Simulation summary

compound, case, method, remark, result
gas-phase ligand exchange TiCpCl3 + BH3 → TiHCpCl2 + BH2Cl, -, collision-limit rate theory on ωB97M-V//ωB97X-D3(BJ), "not checked against measurements; no saddle was found, and the real rate may be far lower", "log10 rate constant (upper bound, cm3 molecule-1 s-1, 100 °C, high-P limit) -15.1; log10 rate constant (upper bound, cm3 molecule-1 s-1, 200 °C, high-P limit) -13.8; log10 rate constant (upper bound, cm3 molecule-1 s-1, 300 °C, high-P limit) -13.0; log10 rate constant (upper bound, cm3 molecule-1 s-1, 400 °C, high-P limit) -12.4"
the gas-phase ligand exchange Ni(tmeda)Cl2 + AlH3 → NiH(tmeda)Cl + AlH2Cl, tmeda: tetramethylethylenediamine, collision-limit rate theory on PW6B95-D3(BJ)//ωB97X-D3(BJ), "not checked against measurements; no saddle was found, and the real rate may be far lower; a ground state's spin is unsure; the pair may be trapped as a complex", "log10 rate constant (upper bound, cm3 molecule-1 s-1, 100 °C, high-P limit) -9.7; log10 rate constant (upper bound, cm3 molecule-1 s-1, 200 °C, high-P limit) -9.5; log10 rate constant (upper bound, cm3 molecule-1 s-1, 300 °C, high-P limit) -9.4; log10 rate constant (upper bound, cm3 molecule-1 s-1, 400 °C, high-P limit) -9.4"
bimolecular gas-phase exchange In(CH3)3 + AlH3 → InH(CH3)2 + AlH2(CH3), -, collision theory for hard spheres 5 Å across, "not checked against measurements; no saddle was found, and the real rate may be far lower", "log10 rate constant (upper bound, cm3 molecule-1 s-1, 100 °C, high-P limit) -9.4; log10 rate constant (upper bound, cm3 molecule-1 s-1, 200 °C, high-P limit) -9.3; log10 rate constant (upper bound, cm3 molecule-1 s-1, 300 °C, high-P limit) -9.3; log10 rate constant (upper bound, cm3 molecule-1 s-1, 400 °C, high-P limit) -9.2"
gas-phase reaction MoOCl3 + CH3OH → MoO(CH3O)Cl2 + HCl, -, collision-limit rate theory on PBE0-D3(BJ)//ωB97X-D3(BJ), "the same calculation in ωB97M-V missed its lab check on rates; no saddle was found, and the real rate may be far lower", "log10 rate constant (upper bound, cm3 molecule-1 s-1, 100 °C, high-P limit) -10.7; log10 rate constant (upper bound, cm3 molecule-1 s-1, 200 °C, high-P limit) -10.7; log10 rate constant (upper bound, cm3 molecule-1 s-1, 300 °C, high-P limit) -10.6; log10 rate constant (upper bound, cm3 molecule-1 s-1, 400 °C, high-P limit) -10.6"
bimolecular gas-phase exchange TaBr5 + AlCl3 → TaBr4Cl + AlBrCl2, -, collision-limit rate theory on CCSD(T)//ωB97X-D3(BJ), "not checked against measurements; no saddle was found, and the real rate may be far lower", "log10 rate constant (upper bound, cm3 molecule-1 s-1, 100 °C, high-P limit) -9.7; log10 rate constant (upper bound, cm3 molecule-1 s-1, 200 °C, high-P limit) -9.7; log10 rate constant (upper bound, cm3 molecule-1 s-1, 300 °C, high-P limit) -9.6; log10 rate constant (upper bound, cm3 molecule-1 s-1, 400 °C, high-P limit) -9.6"
gas-phase ligand exchange via proton transfer Al(CH3)2Cl + (CH3)2NNH2 → Al(CH3N(CH3)NH)(CH3)2 + HCl, -, collision-limit rate theory on r2SCAN-D4//ωB97X-D3(BJ), "the same calculation in ωB97M-V missed its lab check on rates; no saddle was found, and the real rate may be far lower; the pair may be trapped as a complex", "log10 rate constant (upper bound, cm3 molecule-1 s-1, 100 °C, high-P limit) -20.3; log10 rate constant (upper bound, cm3 molecule-1 s-1, 200 °C, high-P limit) -18.3; log10 rate constant (upper bound, cm3 molecule-1 s-1, 300 °C, high-P limit) -17.0; log10 rate constant (upper bound, cm3 molecule-1 s-1, 400 °C, high-P limit) -16.0"
insertion channel of the gas-phase SiCl2 + AlCl3 reaction leading to Al(SiCl3)Cl2, -, collision-limit rate theory on PW6B95-D3(BJ)//ωB97X-D3(BJ), "the same calculation in ωB97M-V missed its lab check on rates; no saddle was found, and the real rate may be far lower; may be far slower at low pressure", "log10 rate constant (upper bound, cm3 molecule-1 s-1, 100 °C, high-P limit) -9.5; log10 rate constant (upper bound, cm3 molecule-1 s-1, 200 °C, high-P limit) -9.5; log10 rate constant (upper bound, cm3 molecule-1 s-1, 300 °C, high-P limit) -9.4; log10 rate constant (upper bound, cm3 molecule-1 s-1, 400 °C, high-P limit) -9.4"
gas-phase ligand exchange SiH3N(CH3)2 + AlI3 → SiH3I + Al(N(CH3)2)I2, -, collision-limit rate theory on r2SCAN-D4//ωB97X-D3(BJ), "not checked against measurements; no saddle was found, and the real rate may be far lower; the pair may be trapped as a complex", "log10 rate constant (upper bound, cm3 molecule-1 s-1, 100 °C, high-P limit) -11.7; log10 rate constant (upper bound, cm3 molecule-1 s-1, 200 °C, high-P limit) -11.3; log10 rate constant (upper bound, cm3 molecule-1 s-1, 300 °C, high-P limit) -11.1; log10 rate constant (upper bound, cm3 molecule-1 s-1, 400 °C, high-P limit) -10.9"
insertion channel of the gas-phase SiCl2 + HfI4 reaction leading to Hf(SiCl2I)I3, -, collision-limit rate theory on PW6B95-D3(BJ)//ωB97X-D3(BJ), "the same calculation in ωB97M-V missed its lab check on rates; no saddle was found, and the real rate may be far lower; may be far slower at low pressure; the bond is only partly broken in the product", "log10 rate constant (upper bound, cm3 molecule-1 s-1, 100 °C, high-P limit) -9.6; log10 rate constant (upper bound, cm3 molecule-1 s-1, 200 °C, high-P limit) -9.6; log10 rate constant (upper bound, cm3 molecule-1 s-1, 300 °C, high-P limit) -9.6; log10 rate constant (upper bound, cm3 molecule-1 s-1, 400 °C, high-P limit) -9.7"
the gas-phase ligand exchange TiCl4 + BH3 → TiHCl3 + BH2Cl, -, collision-limit rate theory on CCSD(T)//ωB97X-D3(BJ), "not checked against measurements; no saddle was found, and the real rate may be far lower", "log10 rate constant (upper bound, cm3 molecule-1 s-1, 100 °C, high-P limit) -18.4; log10 rate constant (upper bound, cm3 molecule-1 s-1, 200 °C, high-P limit) -16.1; log10 rate constant (upper bound, cm3 molecule-1 s-1, 300 °C, high-P limit) -14.6; log10 rate constant (upper bound, cm3 molecule-1 s-1, 400 °C, high-P limit) -13.5"
gas-phase reaction Al(CH3CH(CH3)O)(CH3)2 + Si(OH)2(OSiH3)2 → Al(OSi(OH)(OSiH3)2)(CH3)2 + CH3CH(CH3)OH, second reactant: a molecular model of a geminal silanol; surface modeled: silica, collision theory for hard spheres 5 Å across, "not checked against measurements; no saddle was found, and the real rate may be far lower; the pair has a much lower bound form, so the molecule may stay on the site instead", "log10 rate constant (upper bound, cm3 molecule-1 s-1, 100 °C, high-P limit) -9.6; log10 rate constant (upper bound, cm3 molecule-1 s-1, 200 °C, high-P limit) -9.5; log10 rate constant (upper bound, cm3 molecule-1 s-1, 300 °C, high-P limit) -9.5; log10 rate constant (upper bound, cm3 molecule-1 s-1, 400 °C, high-P limit) -9.5"
gas-phase ligand exchange Cu(P(CH3)3)Cp + AlH3 → CuH(P(CH3)3) + AlH2Cp, -, collision-limit rate theory on r2SCAN-D4//ωB97X-D3(BJ), "not checked against measurements; no saddle was found, and the real rate may be far lower; one step's saddle wasn't found in DFT", "log10 rate constant (upper bound, cm3 molecule-1 s-1, 100 °C, high-P limit) -13.8; log10 rate constant (upper bound, cm3 molecule-1 s-1, 200 °C, high-P limit) -12.6; log10 rate constant (upper bound, cm3 molecule-1 s-1, 300 °C, high-P limit) -11.8; log10 rate constant (upper bound, cm3 molecule-1 s-1, 400 °C, high-P limit) -11.3"
the gas-phase ligand exchange YCl3 + BH3 → YHCl2 + BH2Cl, -, collision-limit rate theory on CCSD(T)//ωB97X-D3(BJ), "not checked against measurements; no saddle was found, and the real rate may be far lower; the pair may be trapped as a complex", "log10 rate constant (upper bound, cm3 molecule-1 s-1, 100 °C, high-P limit) -27.1; log10 rate constant (upper bound, cm3 molecule-1 s-1, 200 °C, high-P limit) -22.9; log10 rate constant (upper bound, cm3 molecule-1 s-1, 300 °C, high-P limit) -20.2; log10 rate constant (upper bound, cm3 molecule-1 s-1, 400 °C, high-P limit) -18.3"
bimolecular gas-phase exchange MoI4 + BH3 → MoHI3 + BH2I, -, collision-limit rate theory on PBE0-D3(BJ)//ωB97X-D3(BJ), "not checked against measurements; no saddle was found, and the real rate may be far lower", "log10 rate constant (upper bound, cm3 molecule-1 s-1, 100 °C, high-P limit) -15.2; log10 rate constant (upper bound, cm3 molecule-1 s-1, 200 °C, high-P limit) -13.4; log10 rate constant (upper bound, cm3 molecule-1 s-1, 300 °C, high-P limit) -12.2; log10 rate constant (upper bound, cm3 molecule-1 s-1, 400 °C, high-P limit) -11.4"
bimolecular gas-phase exchange ScCl3 + SiH(CH3)3 → ScHCl2 + SiCl(CH3)3, -, collision-limit rate theory on PW6B95-D3(BJ)//ωB97X-D3(BJ), "not checked against measurements; no saddle was found, and the real rate may be far lower", "log10 rate constant (upper bound, cm3 molecule-1 s-1, 100 °C, high-P limit) -24.1; log10 rate constant (upper bound, cm3 molecule-1 s-1, 200 °C, high-P limit) -20.8; log10 rate constant (upper bound, cm3 molecule-1 s-1, 300 °C, high-P limit) -18.6; log10 rate constant (upper bound, cm3 molecule-1 s-1, 400 °C, high-P limit) -17.1"
the gas-phase ligand exchange In(CH3)3 + Al(CH3)2Cl → In(CH3)2Cl + Al(CH3)3, -, collision-limit rate theory on PW6B95-D3(BJ)//ωB97X-D3(BJ), "not checked against measurements; no saddle was found, and the real rate may be far lower", "log10 rate constant (upper bound, cm3 molecule-1 s-1, 100 °C, high-P limit) -11.3; log10 rate constant (upper bound, cm3 molecule-1 s-1, 200 °C, high-P limit) -11.0; log10 rate constant (upper bound, cm3 molecule-1 s-1, 300 °C, high-P limit) -10.8; log10 rate constant (upper bound, cm3 molecule-1 s-1, 400 °C, high-P limit) -10.7"
gas-phase reaction HfI4 + SiH3OSiOSiH3 → Hf(SiI(OSiH3)2)I3, "second reactant: a molecular model of a twofold Si, which is a silylene; surface modeled: silica", collision-limit rate theory on r2SCAN-D4//ωB97X-D3(BJ), "not checked against measurements; no saddle was found, and the real rate may be far lower; the new group bends back onto the metal, which a surface may not allow; one step's saddle wasn't found in DFT; the bond is only partly broken in the product", "log10 rate constant (upper bound, cm3 molecule-1 s-1, 100 °C, high-P limit) -9.7; log10 rate constant (upper bound, cm3 molecule-1 s-1, 200 °C, high-P limit) -9.7; log10 rate constant (upper bound, cm3 molecule-1 s-1, 300 °C, high-P limit) -10.0; log10 rate constant (upper bound, cm3 molecule-1 s-1, 400 °C, high-P limit) -10.6"
the gas-phase ligand exchange HfF4 + SiH3N(CH3)2 → Hf(N(CH3)2)F3 + SiH3F, -, collision-limit rate theory on PW6B95-D3(BJ)//ωB97X-D3(BJ), "not checked against measurements; no saddle was found, and the real rate may be far lower; a second search found a slower path, over a saddle", "log10 rate constant (upper bound, cm3 molecule-1 s-1, 100 °C, high-P limit) -12.2; log10 rate constant (upper bound, cm3 molecule-1 s-1, 200 °C, high-P limit) -11.6; log10 rate constant (upper bound, cm3 molecule-1 s-1, 300 °C, high-P limit) -11.2; log10 rate constant (upper bound, cm3 molecule-1 s-1, 400 °C, high-P limit) -11.0"
bimolecular gas-phase exchange NbI5 + AlCl3 → NbClI4 + AlCl2I, -, collision-limit rate theory on CCSD(T)//ωB97X-D3(BJ), "not checked against measurements; no saddle was found, and the real rate may be far lower", "log10 rate constant (upper bound, cm3 molecule-1 s-1, 100 °C, high-P limit) -10.3; log10 rate constant (upper bound, cm3 molecule-1 s-1, 200 °C, high-P limit) -10.0; log10 rate constant (upper bound, cm3 molecule-1 s-1, 300 °C, high-P limit) -9.9; log10 rate constant (upper bound, cm3 molecule-1 s-1, 400 °C, high-P limit) -9.8"
bimolecular gas-phase exchange MoOF4 + Al(CH3)2Cl → MoOClF3 + Al(CH3)2F, -, collision-limit rate theory on ωB97M-V//ωB97X-D3(BJ), "not checked against measurements; no saddle was found, and the real rate may be far lower", "log10 rate constant (upper bound, cm3 molecule-1 s-1, 100 °C, high-P limit) -9.6; log10 rate constant (upper bound, cm3 molecule-1 s-1, 200 °C, high-P limit) -9.6; log10 rate constant (upper bound, cm3 molecule-1 s-1, 300 °C, high-P limit) -9.5; log10 rate constant (upper bound, cm3 molecule-1 s-1, 400 °C, high-P limit) -9.5"
the gas-phase ligand exchange TaF5 + TiCl4 → TaClF4 + TiCl3F, -, collision-limit rate theory on r2SCAN-D4//ωB97X-D3(BJ), "not checked against measurements; no saddle was found, and the real rate may be far lower", "log10 rate constant (upper bound, cm3 molecule-1 s-1, 100 °C, high-P limit) -9.9; log10 rate constant (upper bound, cm3 molecule-1 s-1, 200 °C, high-P limit) -9.8; log10 rate constant (upper bound, cm3 molecule-1 s-1, 300 °C, high-P limit) -9.7; log10 rate constant (upper bound, cm3 molecule-1 s-1, 400 °C, high-P limit) -9.6"
gas-phase ligand exchange Cu(Me-amd) + Zn(C2H5)2 → Cu(C2H5) + Zn(Me-amd)(C2H5), "Me-amd: N,N'-dimethylacetamidinate", collision-limit rate theory on ωB97M-V//ωB97X-D3(BJ), "not checked against measurements; no saddle was found, and the real rate may be far lower; the pair may be trapped as a complex", "log10 rate constant (upper bound, cm3 molecule-1 s-1, 100 °C, high-P limit) -9.6; log10 rate constant (upper bound, cm3 molecule-1 s-1, 200 °C, high-P limit) -9.5; log10 rate constant (upper bound, cm3 molecule-1 s-1, 300 °C, high-P limit) -9.5; log10 rate constant (upper bound, cm3 molecule-1 s-1, 400 °C, high-P limit) -9.5"
insertion channel of the gas-phase SiCl2 + Al(CH3)2Cl reaction leading to Al(SiCl3)(CH3)2, -, collision-limit rate theory on r2SCAN-D4//ωB97X-D3(BJ), "the same calculation in ωB97M-V missed its lab check on rates; no saddle was found, and the real rate may be far lower; may be far slower at low pressure", "log10 rate constant (upper bound, cm3 molecule-1 s-1, 100 °C, high-P limit) -9.5; log10 rate constant (upper bound, cm3 molecule-1 s-1, 200 °C, high-P limit) -9.4; log10 rate constant (upper bound, cm3 molecule-1 s-1, 300 °C, high-P limit) -9.4; log10 rate constant (upper bound, cm3 molecule-1 s-1, 400 °C, high-P limit) -9.4"
gas-phase ligand exchange CoCp(CO)2 + AlH3 → CoH(CO)2 + AlH2Cp, -, collision-limit rate theory on CCSD(T)//ωB97X-D3(BJ), "not checked against measurements; no saddle was found, and the real rate may be far lower; one step's saddle wasn't found in DFT; needs a change of spin, so may be far slower", upper bound on log10(k∞/cm³ molecule⁻¹ s⁻¹) on the triplet surface at 100 °C -35.7; upper bound on log10(k∞/cm³ molecule⁻¹ s⁻¹) on the triplet surface at 200 °C -29.4; upper bound on log10(k∞/cm³ molecule⁻¹ s⁻¹) on the triplet surface at 300 °C -25.2; upper bound on log10(k∞/cm³ molecule⁻¹ s⁻¹) on the triplet surface at 400 °C -22.3